amorphous indium gallium zinc oxide with an atomic ratio of In:Ga:Zn = 1:4:1, Ga atom (bonded to 4 O; 3.85 Å from the defect) at interstitial H (charge +1; as a hydroxyl; nearest metals Ga at 2.3 Å, Zn at 2.3 Å, Ga at 2.4 Å, Ga at 2.5 Å and In at 2.8 Å) by r²SCAN (remark: such values missed their lab check; a learned potential made the glass; the sign means little, as η is near 1) => ⁷¹Ga quadrupole coupling constant (C_Q) 17.3 MHz, asymmetry parameter of the nuclear quadrupole interaction 0.92
CH2CHCH2 adlayer on Al-terminated Ni2Al3(10-11), simulation cell of 1.21 nm² in the surface plane by rev-vdW-DF2 (remark: a forced packing, past saturation) => WF at 8.3 per nm² 4.53 eV, mean Bader charge per adsorbate at 8.3 per nm² -0.82 e
reactant complex (RC) of the protolysis In(CH3)2F(g) + HF(g) → In(CH3)F2(g) + CH4(g), singlet state by ωB97X-D3(BJ) => S − S(separated reactants) at 298 K and 1 bar -134.6 J/(mol K), F–H bond length (additional bond between the reactants) 1.32 Å, order of the additional fluorine-hydrogen bond between the two reacting species from Mayer analysis 0.30, Hirshfeld group charge Q of the atoms originating from the first reactant 0.08 e
the aqueous oxidation of the Si-Si bond of SiH3-SiH3 (a cluster model of silicon) by H2O2, 2 further explicit waters, etchant at 1 mol/L, multistep oxidation by ωB97M-V/C-PCM//B3LYP-D4 (remark: this method missed its lab check; the change with temperature is unreliable) => log10 of the per-bond transition state theory rate in s⁻¹ at 80 °C in 1 M etchant -7.2
2D GeTe (monolayer, SnS prototype), with the polar displacement turned along the zigzag axis, on the polar form's lattice by DFT-LDA (remark: not checked against measurements; the gap closes, so it's sensitive to the k-mesh) => relative energy E_rel with the polar configuration as reference 5.89 meV per 4-atom cell
bare Mo(110), Cl atom (in Cl3Ta; bonded to Ta, and to Mo of the surface) of reacted TaCl5 (split into Cl3Ta (on Mo) and 2 × Cl (on Mo)), coverage 0.89 per nm² by r²SCAN ΔSCF on r²SCAN+rVV10 geometries (remark: not checked against measurements; other products may be lower) => ΔEB(Cl 2p3/2) + Φ(adsorbate-free surface), relative to the average over 5 Cl bonded to Ta in gaseous TaCl5 -1.98 eV, initial-state part of the Cl 2p3/2 shift (relative to Cl bonded to Ta in gaseous TaCl5, a mean over 5 such atoms, after adding the adsorbate-free surface's work function) 0.41 eV, final-state (screening) part of the Cl 2p3/2 shift (relative to Cl bonded to Ta in gaseous TaCl5, a mean over 5 such atoms, after adding the adsorbate-free surface's work function) -2.39 eV
trimethylsilylated α-cristobalite SiO2(101) (2.4 OSiMe3/nm², 2.4 OH/nm²), Nb atom (bonded to 5 Cl, and to O of the surface) of intact adsorbed NbCl5, adsorbed at an areal density of 0.61/nm² by r²SCAN ΔSCF on r²SCAN+rVV10 geometries (remark: its lab check passed, but had no case like this; one of several forms of this termination; its calibration, in a metal, may not carry over; less sure, as electrons probably drifted into a level that the hole pulls down; less sure for a transition metal in a compound) => Nb 3d5/2 core-level binding energy (CLBE, from the surface's pre-adsorption vacuum level, aligned to one measured peak) 212.97 eV
Al/Nb co-substituted Pca2₁ HfO2 (Al on 6.25% of cation sites, Nb on 6.25% of cation sites), epitaxially strained to the (001) plane of the polar phase at 0% biaxial strain, in its own lowest-energy orientation, single Hf28Al2Nb2O64 SQS by HSE06 on r²SCAN+rVV10 geometries (remark: not checked against measurements) => highest occupied level relative to that of the polar Pca2_1 film, aligned at the anions 0.00 eV, anion-aligned conduction band edge, with the polar Pca21 film's conduction band edge as zero 0.00 eV